DFT results

According to r2SCAN+rVV10, Ba6AuP2N (P2_1/c) has a plasma frequency of 0.69 eV, a rms Fermi velocity of 2.03 ×10⁵ m/s, a resistivity times mean free path of 218 ×10⁻¹⁶ Ω m², a lowest plasma frequency of 0.38 eV, a highest plasma frequency of 1.01 eV and a resistivity times mean free path along best axis of 109 ×10⁻¹⁶ Ω m².
According to r2SCAN+rVV10, RbK2InBr4 (P2/m) has an energy of formation of -1.65 eV/atom.
At the r2SCAN+rVV10 level, C8H12ClN3O (P-1) shows an energy of formation of -0.26 eV/atom.
At the r2SCAN level, Ti2TaRh5 (Pbam) shows an interband ε2 (0.5 eV) of 75, an interband ε2 (0.75 eV) of 54, an interband ε2 (1 eV) of 39, an interband ε2 (1.25 eV) of 38, an interband ε2 (1.5 eV) of 34 and an interband ε2 (2 eV) of 29.
At the r2SCAN level, Lu2Ni2In (P4/mbm) shows a shear modulus of 43.5 GPa, a Young's modulus of 114 GPa, a Poisson ratio of 0.31, a density of 10.4 g/cm³, a hydrostatic bulk modulus of 97.6 GPa and a universal anisotropy index of 0.48.
At the r2SCAN+U level, MgNi2AsO6 (P1) shows a Neel temperature of 90 K, a mean field temperature of 144 K, a Curie Weiss temperature of 47 K, a magnon bandwidth of 92 meV, a fastest magnon speed of 8.3 km/s and a slowest magnon speed of 6.5 km/s.
According to r2SCAN+rVV10 shifted to the HSE06 gap, (NH4)2PdBr6 (Fm-3m) has a refractive index at long wavelengths of 2.39, an electronic permittivity of 5.73, a refractive index at 589 nm of 3.19, an onset of direct absorption at 1 per μm of 1.82 eV, a computed onset above band gap of 0.64 eV and an onset of direct absorption at 10 per μm of 2.05 eV.
At the HSE06 level, TlMnInF6 (P-31c) shows a computed band gap of 4.27 eV.
According to r2SCAN+rVV10 shifted to the HSE06 gap, Rb3Nd2AcSe6 (C2/m) (remark: 4f levels left out) has an onset of direct absorption at 1 per μm of 3.28 eV, a computed onset above band gap of 0.40 eV, an onset of direct absorption at 10 per μm of 3.42 eV, a direct absorption at 589 nm of 0.00 per μm and an efficiency of an ideal solar cell 0.5 μm thick by direct absorption of 2.1 %.
At the r2SCAN level, Ni3Se4 (P-1) shows a plasma frequency of 2.26 eV, a rms Fermi velocity of 3.03 ×10⁵ m/s, a resistivity times mean free path of 32.4 ×10⁻¹⁶ Ω m², a lowest plasma frequency of 1.29 eV, a highest plasma frequency of 3.05 eV and a resistivity times mean free path along best axis of 19.8 ×10⁻¹⁶ Ω m².
At the r2SCAN level, TbFe5P3 (Pnma) shows a mean Bader charge (Tb) of 1.56 e, a mean Bader charge (Fe) of 0.42 e and a mean Bader charge (P) of -1.22 e.
At the r2SCAN+rVV10 level, La4IrPdTe2 (P2/m) shows a mean Bader charge (La) of 1.51 e, a mean Bader charge (Ir) of -1.96 e, a mean Bader charge (Pd) of -1.54 e and a mean Bader charge (Te) of -1.28 e.
According to r2SCAN, La2Al (Pnma) has a volume of 30.8 Å³/atom.
At the r2SCAN level, Nb2Mn3Si (P63/mmc) shows a nearest neighbours (Mn–Mn) of 2.40 Å, a nearest neighbours (Mn–Si) of 2.44 Å and a nearest neighbours (Nb–Mn) of 2.83 Å.
According to r2SCAN+rVV10, Cu2HgGeTe3S (Cm) has a reflectance (450 nm) of 33 %, a reflectance (550 nm) of 32 %, a reflectance (633 nm) of 33 % and a reflectance (650 nm) of 34 %.
At the r2SCAN+rVV10 level, CuTiSn2S5 (Cmc2_1) shows a states at Fermi level with spin-orbit coupling of 0.15 per eV per atom.